Simulation summary

Compound & Symmetry & Case & Theory & Remark & Formation enthalpy [eV] \\
\hline
Hf2Zr2CN3 & R-3m & neutral Zr vacancy, 32-atom cell, from the pure elements & PBEsol & doubtful & 3.69 \\
Cd3Mg3S4Se2 & Cm & neutral Cd-on-Mg antisite defect (next to 5 S and 1 Se), supercell size: 36 atoms, reference: pure elements & MACE-MPA-0 (machine-learned potential) & - & 1.71 \\
Cu2FeSnSe4 & I-42m & neutral C interstitial, 32-atom cell, from the pure elements & MACE-MPA-0 (machine-learned potential) & - & 3.14 \\
fluorite-type In2Pt & - & neutral Pt-on-In antisite defect, 24-atom supercell, In-rich conditions & MACE-MPA-0 (machine-learned potential) & - & 2.39 \\
LiPS3 & C2/m & neutral P-on-Li antisite defect, supercell size: 30 atoms, reference: pure elements & PBEsol & doubtful: it includes the strain energy of another functional's geometry & 3.45 \\
ScGaN2 & Cm & neutral Sc-on-Ga antisite, under +1% of biaxial strain in the (11-20) plane, 32-atom cell, from the pure elements & r2SCAN & doubtful: it includes the strain energy of another functional's geometry & -2.98 \\
Ta2YLaO8 & C2 & neutral H at an interstitial site, supercell size: 24 atoms, reference: pure elements & SevenNet-l3i5 (machine-learned potential) & - & 1.63 \\
ordered Mg0.5Zn0.5Se & P3m1 & neutral Se-on-Zn antisite defect, supercell size: 36 atoms, reference: pure elements & MACE-MPA-0 (machine-learned potential) & - & 2.98 \\